{"formula": "wurtzite AlN with Sb on 4.17% of the cation sites", "case": "stress-free, one quasi-random Al46Sb2N48 cell", "xc": "PBEsol", "remark": "the same calculation in r2SCAN+rVV10 missed its lab check", "electromechanical coupling kt² [%]": 3.3}
{"formula": "amorphous indium gallium zinc oxide with an atomic ratio of In:Ga:Zn = 1:3:2", "case": "Ga atom (bonded to 5 O; 1.99 Å from the defect) at an O vacancy holding one H (charge -1; as H on metal; the missing O was bonded to 1 Ga and 3 Zn; nearest metals Ga at 1.6 Å, Zn at 1.6 Å, Ga at 2.0 Å, Ga at 3.2 Å and Ga at 3.3 Å)", "xc": "LAK on r2SCAN geometries", "remark": "such values missed their lab check; a learned potential made the glass; it may ionize in a larger cell; metals trap two of the electrons, and in HSE06 such forms are almost never as stable as charge +1", "quadrupole coupling C_Q of ⁷¹Ga [MHz]": -15.6}
{"formula": "aqueous Ge–H oxidation reaction between CH3C(O)OOH and the GeH2(GeH3)-H cluster model of Ge", "case": "3 further explicit waters, etchant at 1 mol/L, one-step oxidation", "xc": "ωB97M-V/C-PCM//B3LYP-D4", "remark": "this method missed its lab check", "Gibbs energy of the reactant complex relative to the separated reactants (25 °C) [kJ/mol]": 37.5, "Gibbs energy of the product complex relative to the separated reactants (25 °C) [kJ/mol]": -329.1}
{"formula": "amorphous SiO2 with 4.1 OH per nm²", "case": "MoO2Cl2 adsorbed on a full inhibitor layer of butyl(dimethylamino)dimethylsilane (bound by SiMe2(nBu)(NMe2) + H* → SiC6H15* + C2H7N; 2.1 per nm²), less one molecule per cell,, 1.45 nm² cell", "xc": "ωB97M-V//r2SCAN+rVV10", "remark": "not checked against measurements; one patch of a glass that a learned potential made; the slab has a lower form", "molecular adsorption energy (negative if bound) [eV]": -0.67}
{"formula": "amorphous Si3N4 with 4.3 NH2 and 4.3 NH per nm²", "case": "reaction [C5H7O2]* + Mo(MeCp)(CO)2(NO) → [C5H7O2]Mo(MeCp)(CO)(NO)* + CO (Mo(MeCp)(CO)2(NO) = dicarbonyl(methylcyclopentadienyl)(nitrosyl)molybdenum) at a full inhibitor layer of acetylacetone (enol) (bound by Hacac + NH2* → C5H7O2* + NH3; 3.4 per nm²), less one molecule per cell,, 1.16 nm² cell, gas at 10 Pa", "xc": "transition-state theory on rev-vdW-DF2//r2SCAN+rVV10", "remark": "not checked against measurements; its edge-sharing tetrahedra may be unusually reactive; one patch of a glass that a learned potential made; the slab has a lower form; with estimated vibrations", "Arrhenius activation energy of desorption of the gaseous product (250 °C) [eV]": 0.14, "log10 of the rate constant of desorption of the gaseous product in s⁻¹ (250 °C)": 12.5}
{"formula": "8-formula-unit anatase TiO2 cell containing 1 substitutional Lu_Ti and 1 interstitial H_i", "case": "lowest arrangement found, stress-free, space group Cm", "xc": "r2SCAN+rVV10", "remark": "not checked against measurements", "mean bond length of Ti [Å]": 1.941, "shortest bond of Ti [Å]": 1.856, "effective coordination number of Ti": 5.7, "largest displacement of Ti from its ideal site [Å]": 0.22, "mean bond length of Lu [Å]": 2.152, "shortest bond of Lu [Å]": 2.076}
{"formula": "the gas-phase dissociative ionization e⁻ + WF5(OH) → WF4(OH)⁺ + F + 2 e⁻", "xc": "r2SCAN-D4//ωB97X-D3(BJ)", "remark": "not checked against measurements", "thermochemical threshold energy at 0 K [eV]": 13.35}
{"formula": "cubic silicon", "sg": "Fd-3m, No. 227", "case": "(111) CTB, under 3% tensile strain along the plane's normal, counting the work against that constant stress, repeated every 36 Å", "xc": "r²SCAN", "remark": "not checked against measurements", "calculated band gap without the fault [eV]": 0.710}
{"formula": "a-InZnO (In:Zn = 1:5)", "case": "O atom (of those within 4 Å) whose 1s level changes most at an O vacancy holding one H (charge +1)", "xc": "HSE06 on r2SCAN geometries", "remark": "such values missed their lab check; a learned potential made the glass; some sites include a lasting rearrangement of the glass", "size of the quadrupole coupling C_Q of ¹⁷O (mean over 6 sites) [MHz]": 3.28, "size of the quadrupole coupling C_Q of ¹⁷O (lowest of 6 sites) [MHz]": 1.32, "size of the quadrupole coupling C_Q of ¹⁷O (highest of 6 sites) [MHz]": 5.28, "scatter (1σ) of the size of the quadrupole coupling C_Q of ¹⁷O (over 6 sites) [MHz]": 1.40}
{"formula": "amorphous indium gallium zinc oxide with an atomic ratio of In:Ga:Zn = 2:1:2", "case": "O atom (of a hydroxyl; neighbours In at 2.21 Å (which has 6 O), In at 2.32 Å (6 O), In at 2.34 Å (5 O); H at 0.993 Å; 0.99 Å from the defect) at interstitial H (charge +1; as a hydroxyl; nearest metals In at 2.5 Å, Ga at 2.7 Å, In at 2.7 Å, In at 2.9 Å and Ga at 2.9 Å)", "xc": "LAK ΔSCF on r2SCAN geometries", "remark": "a learned potential made the glass; without the cell's charged background, about 0.2 eV higher per unit of positive charge", "core-level O 1s binding-energy shift (relative to its element's mean in the defect-free film) [eV]": 1.71}
{"formula": "freestanding (100)-oriented monoclinic ZrO2 (P21/c) thin film with a thickness of 6 cation layers", "case": "with 1 H2O taken up on each face per 28 Å² cell", "xc": "one-shot HSE06 on r2SCAN+rVV10 orbitals and geometries", "remark": "not checked against measurements; sensitive to the arrangement of H; the k-mesh can miss a band edge", "electron affinity (from the bulk band edge, mean of both faces) [eV]": 2.33}
{"formula": "SiMe3Cl adsorbed on hydroxylated hexagonal La2O3(0001), with 10.0 OH per nm²", "case": "coverage 0.83 per nm², reacted: split into SiC3H9 (on O) and Cl (on La), 1 Si-Cl bond opened", "xc": "HSE06-D3//r2SCAN+rVV10", "remark": "not checked against measurements; one of several forms of this termination; the surface is metastable, as it has a lower form; other products may be lower", "reactive adsorption energy from the gas (negative if exothermic) [eV]": -2.69}
{"formula": "amorphous HfO2 with 6.7 OH per nm²", "case": "reaction O-H* + Hf(OtBu)4 → O-Hf(OtBu)3* + tBuOH (Hf(OtBu)4 = tetrakis(tert-butoxo)hafnium) at a full inhibitor layer of aniline (bound by aniline + OH* → C6H6N* + H2O; 4.2 per nm²), less one molecule per cell,, 1.19 nm² cell, gas at 10 Pa", "xc": "transition-state theory on ωB97M-V//r2SCAN+rVV10", "remark": "not checked against measurements; a surface atom is drawn up, over an unknown barrier; an unconfirmed saddle; crowded by its periodic images; one patch of a glass that a learned potential made; with estimated vibrations", "log10 of the net rate per site in s⁻¹, ignoring competing reactions (150 °C)": -9.1, "log10 of the net rate per site in s⁻¹, ignoring competing reactions (250 °C)": -8.3, "log10 of the net rate per site in s⁻¹, ignoring competing reactions (350 °C)": -7.9}
{"formula": "isolated system of two neutral bromine atoms", "case": "lowest electronic state found, the interaction energy over the bare nuclei's repulsion", "xc": "scalar-relativistic r2SCAN", "remark": "not checked against measurements", "screening function (1.3 Å apart)": 0.00320, "screening function (1.4 Å apart)": 0.00217, "screening function (1.5 Å apart)": 0.00142, "screening function (1.6 Å apart)": 0.000863, "screening function (1.8 Å apart)": 0.000183, "screening function (2 Å apart)": -0.000144}
{"formula": "HfO2:(Gd,F) in the polar Pca2₁ phase, 3.12% cation-site Gd and 1.56% anion-site F", "case": "stress-free, one quasi-random Hf31GdO63F cell, uniform polarization reversal through the tetragonal structure", "xc": "PBEsol", "remark": "not checked against measurements", "switching barrier [meV per formula unit]": 76.3, "energy of the reversed state relative to the start, with the dopants left in place [meV per formula unit]": 2.5, "spontaneous polarization (half the charge switched along c) [μC/cm²]": 52.4}
{"formula": "W", "sg": "Im-3m", "case": "free-standing 0.67 nm thick (110) film, 3 atomic layers, with 7 F atoms/nm² adsorbed in an ordered layer on the top face, 300 K, current along [1-1-1]", "xc": "r²SCAN", "remark": "not checked against measurements", "ballistic conductance per width (Fermi level shifted by -0.2 eV) [G₀/nm]": 10.1, "ballistic conductance per width (Fermi level shifted by -0.1 eV) [G₀/nm]": 8.34, "ballistic conductance per width (Fermi level shifted by +0.1 eV) [G₀/nm]": 7.49, "ballistic conductance per width (Fermi level shifted by +0.2 eV) [G₀/nm]": 8.36}
{"formula": "CoAl", "sg": "Pm-3m", "case": "free-standing 1.87 nm thick (111) film, 23 atomic layers, both faces Al-terminated, 300 K, current along [10-1], by projection on atomic spheres", "xc": "PBEsol", "share of the ballistic conductance (layer 1 from the top, Al) [%]": 1.4, "share of the ballistic conductance (layer 2 from the top, Co) [%]": 15.4, "share of the ballistic conductance (layer 3 from the top, Al) [%]": 0.6, "share of the ballistic conductance (layer 4 from the top, Co) [%]": 7.6, "share of the ballistic conductance (layer 5 from the top, Al) [%]": 0.3, "share of the ballistic conductance (layer 6 from the top, Co) [%]": 6.9}
{"formula": "a-Al2O3 (7.2 OH/nm²)", "case": "reaction Mo(CO)6 → Mo(CO)5* + CO at a full inhibitor layer of trichloro(propyl)silane (bound by Si(nPr)Cl3 + H* → SiC3H7Cl2* + HCl; 2.7 per nm²), 1.11 nm² cell, gas at 10 Pa", "xc": "transition-state theory on optB88-vdW//r2SCAN+rVV10", "remark": "not checked against measurements; a higher saddle may lie on the way; one patch of a glass that a learned potential made; the slab has a lower form; with estimated vibrations", "Arrhenius activation energy of the reaction from the adsorbed state (250 °C) [eV]": 3.48, "log10 of the rate constant of the reaction from the adsorbed state in s⁻¹ (250 °C)": -21.3, "log10 of the reverse rate constant in s⁻¹ (250 °C)": 9.5, "log10 of the reaction probability per collision (250 °C)": -29.6}
{"formula": "gaseous [GaH]2", "xc": "PBE0-D3(BJ)", "dipole moment [D]": 0.00, "HOMO energy [eV]": -5.62, "calculated HOMO-LUMO gap [eV]": 3.20, "zero-point energy [kJ/mol]": 26.8, "standard entropy at 298 K [J/(mol K)]": 278, "harmonic wavenumber of the strongest infrared band [cm-1]": 985}
{"formula": "Si52N56H16 model of Si-rich a-SiN:H with 13% hydrogen content", "case": "reaction Si-N + NH3 → Si-NH2 + H-N of one molecule with one Si-N bond, at one 1.78 Å bond picked as typical, with the attacked Si bonded to 3 N and 1 Si, and the leaving N to 3 Si at angles of 116° and 122° to the bond", "xc": "rev-vdW-DF2 on r2SCAN+rVV10 geometries", "remark": "the same calculation in r2SCAN+rVV10 missed its lab check on reaction energies; the glass is a bond-switching model; the attacked bond doesn't fully break", "reaction energy (from the free gas and the empty glass, negative if favourable) [eV]": 1.58}
{"formula": "Zr4Al3", "sg": "P6/mmm", "case": "Zr on Al's site paired with one Al vacancy", "xc": "r2SCAN + transition-state theory with r2SCAN vibrations", "remark": "this method missed its lab check on diffusion in compounds; a lower path may exist; uses lower magnetic states in which it wasn't relaxed", "log10 of the defect's own diffusion coefficient in cm²/s at 300 °C (along c)": -51.8}
{"formula": "gaseous ZrCl3(NHiPr)", "xc": "PBE0-D3(BJ)", "dipole moment [D]": 3.53, "HOMO energy [eV]": -7.76, "calculated HOMO-LUMO gap [eV]": 5.73, "zero-point energy [kJ/mol]": 297.8, "standard entropy at 298 K [J/(mol K)]": 468, "harmonic wavenumber of the strongest infrared band [cm-1]": 404}
{"formula": "h-boron nitride", "sg": "P6_3/mmc, No. 194", "case": "H at an interstitial site (H_i), at the measured lattice, charge 0, spin 1/2, about C3v symmetry, nucleus: N with 3 B at 1.45 Å, 2.0 Å from the atom with the most spin", "xc": "HSE06", "remark": "this charge is never the stable one", "isotropic ¹⁴N hyperfine coupling a [MHz]": 14.0, "axial ¹⁴N hyperfine coupling b (A∥ = a + 2b) [MHz]": 4.70, "quadrupole coupling eQVzz/h of ¹⁴N [MHz]": 0.25, "field-gradient asymmetry η": 0.00, "net spin on the atom (in its Voronoi cell) [electrons]": 0.082, "net s spin on the atom (in its PAW sphere) [electrons]": 0.006}
{"formula": "Y-doped m-Hf0.5Zr0.5O2 (P21/c), 6.25 cat% Y, with 1.56% compensating O vacancies", "case": "clamped to the polar phase's (111) plane at +1% biaxial strain, in its own lowest orientation, one quasi-random Hf15Zr15Y2O63 cell", "xc": "r²SCAN", "remark": "not checked against measurements; the monoclinic phase is strongly distorted", "shortest edge of the pseudocubic cell [Å]": 5.117, "middle edge of the pseudocubic cell [Å]": 5.220, "longest edge of the pseudocubic cell [Å]": 5.442}